Relaxed structures from a DFT study of the reaction Co(tmeda)Cl2* → Co(CH3N(CH2)CH2CH2N(CH3)CH3)Cl2* + H* on Si-terminated CoSi2(111) precovered with 6.1 I per nm²

They can include metastable forms and reference structures, such as a clean host or a free molecule. Learned potentials proposed many of the starting structures, and made any amorphous part.

A slab (Co48I9Si96), relaxed in rev-vdW-DF2 with the first 72 atoms held:
153
Lattice="13.1029 0 0 -6.5515 11.3475 0 0 0 32.5" pbc="T T F"
Si 4.368 0 6
Si 10.919 0 6
Si 1.092 1.891 6
Si 7.643 1.891 6
Si -2.184 3.783 6
Si 4.368 3.783 6
Si 1.092 5.674 6
Si 7.643 5.674 6
Si -2.184 7.565 6
Si 4.368 7.565 6
Si -5.46 9.456 6
Si 1.092 9.456 6
Co 2.184 0 6.772
Co 8.735 0 6.772
Co -1.092 1.891 6.772
Co 5.46 1.891 6.772
Co 2.184 3.783 6.772
Co 8.735 3.783 6.772
Co -1.092 5.674 6.772
Co 5.459 5.674 6.772
Co -4.368 7.565 6.772
Co 2.184 7.565 6.772
Co -1.092 9.456 6.772
Co 5.459 9.456 6.772
Si 0 0 7.544
Si 6.551 0 7.544
Si 3.276 1.891 7.544
Si 9.827 1.891 7.544
Si 0 3.783 7.544
Si 6.551 3.783 7.544
Si -3.276 5.674 7.544
Si 3.276 5.674 7.544
Si 0 7.565 7.544
Si 6.551 7.565 7.544
Si -3.276 9.456 7.544
Si 3.276 9.456 7.544
Si 2.184 0 9.088
Si 8.735 0 9.088
Si -1.092 1.891 9.088
Si 5.46 1.891 9.088
Si 2.184 3.783 9.088
Si 8.735 3.783 9.088
Si -1.092 5.674 9.088
Si 5.459 5.674 9.088
Si -4.368 7.565 9.088
Si 2.184 7.565 9.088
Si -1.092 9.456 9.088
Si 5.459 9.456 9.088
Co 0 0 9.861
Co 6.551 0 9.861
Co 3.276 1.891 9.861
Co 9.827 1.891 9.861
Co 0 3.783 9.861
Co 6.551 3.783 9.861
Co -3.276 5.674 9.861
Co 3.276 5.674 9.861
Co 0 7.565 9.861
Co 6.551 7.565 9.861
Co -3.276 9.456 9.861
Co 3.276 9.456 9.861
Si 4.368 0 10.633
Si 10.919 0 10.633
Si 1.092 1.891 10.633
Si 7.643 1.891 10.633
Si -2.184 3.783 10.633
Si 4.368 3.783 10.633
Si 1.092 5.674 10.633
Si 7.643 5.674 10.633
Si -2.184 7.565 10.633
Si 4.368 7.565 10.633
Si -5.46 9.456 10.633
Si 1.092 9.456 10.633
Si -0.009 0.016 12.17
Si 3.273 1.881 12.17
Si 9.823 1.89 12.174
Si 0.026 3.782 12.167
Si 6.544 3.769 12.168
Si -3.252 5.671 12.166
Si 3.277 5.67 12.174
Si 0.019 7.564 12.17
Si 6.538 7.584 12.166
Si -3.272 9.463 12.176
Si 3.263 9.478 12.167
Si -0.008 11.34 12.17
Co -2.154 3.779 12.941
Co 7.649 5.683 12.875
Co -2.165 7.563 12.945
Co 4.35 7.589 12.941
Co 7.633 9.471 12.945
Co 4.369 0.001 12.991
Co 10.91 0.012 12.986
Co 1.096 1.893 12.987
Co 7.631 1.881 12.959
Co 4.365 3.767 12.959
Co 1.107 5.671 12.986
Co 1.091 9.46 12.987
Si 8.742 3.792 13.643
Si 5.465 5.684 13.643
Si 8.722 0.013 13.739
Si -1.087 1.894 13.735
Si 5.459 1.89 13.746
Si 2.202 3.777 13.739
Si -1.075 5.671 13.714
Si -4.362 7.573 13.659
Si 2.184 7.571 13.734
Si -1.097 9.45 13.723
Si 5.449 9.469 13.714
Si -4.371 11.34 13.723
Si 7.649 5.683 15.12
Si 7.637 1.942 15.235
Si -2.178 3.792 15.21
Si 4.416 3.802 15.235
Si -2.199 7.516 15.215
Si 4.373 7.575 15.21
Si 7.609 9.418 15.215
Si 4.368 -0.001 15.265
Si 10.894 0.028 15.258
Si 1.109 1.893 15.258
Si 1.129 5.665 15.258
Si 1.086 9.472 15.257
Co 8.749 3.814 15.938
Co 5.481 5.701 15.938
Co 8.725 7.546 15.986
Co 8.703 0.005 16.118
Co 11.997 1.846 16.116
Co 5.476 1.919 16.144
Co 2.205 3.756 16.118
Co -1.102 5.621 16.077
Co 2.152 7.53 16.116
Co -1.126 9.413 16.086
Co 5.42 9.421 16.077
Co -4.388 11.296 16.086
Si -0.033 7.531 16.541
Si 6.54 11.301 16.541
Si 6.521 0.001 16.577
Si 3.293 1.865 16.578
Si 9.782 1.983 16.597
Si 0.009 3.76 16.552
Si 6.632 3.92 16.64
Si 3.379 5.68 16.597
Si 9.736 5.666 16.619
Si 6.591 7.482 16.619
Si -3.33 9.361 16.553
Si 3.253 9.452 16.552
I 2.523 0.547 18.7
I 9.112 0.601 18.714
I -0.83 2.523 18.694
I 5.882 2.624 18.75
I 2.515 4.409 18.713
I -1.084 6.289 18.686
I 2.6 8.108 18.694
I 5.989 9.771 18.686
I -0.788 10.024 18.7
